First-principles data

GeSi7 in P-43m, neutral Si vacancy, Si-rich | r²SCAN | E_f: 3.84 eV
Bi8Ba8AtCl39 in #3 | r²SCAN | energy separation between the highest and second-highest valence bands at the VBM k-point: 0.19 eV | smallest energy separation to the next band among states near the valence band maximum: 0.13 eV | splitting between the spin-up and spin-down valence band maxima: 0.00 eV
Ir9LaCs10O30 in #166 | HSE06 | calculated minimum direct band gap: 1.08 eV
BiTi2O in #139 | r²SCAN | maximum local magnetic moment: 1.11 μ_B | μ_0M_s: 0.10 T | unsigned degree of spin polarisation at E_F: 10 % | energy of the lowest non-ferromagnetic order relative to the ferromagnetic state: 11 meV per magnetic atom
Al6Mn7B28 in #175 | r²SCAN | compression modulus: 177 GPa
Ni5Hf in #216, (211) face | r²SCAN | specific surface energy: 2.48 J/m^2
Be2SbI in #122 | G0W0@r2SCAN (with r2SCAN's spin-orbit coupling added) | calculated smallest direct gap from G0W0 with spin-orbit coupling: 2.75 eV | lowest direct bandgap relative to the fundamental bandgap (one-shot GW with spin-orbit interaction): 0.09 eV
GaIn2Te3 in #12 | HSE06 | calculated minimum direct band gap: 1.95 eV | calculated band gap including spin-orbit coupling: 1.71 eV | crystal density: 5.06 g cm⁻³ | decomposition energy (negative if stable): 20 meV atom⁻¹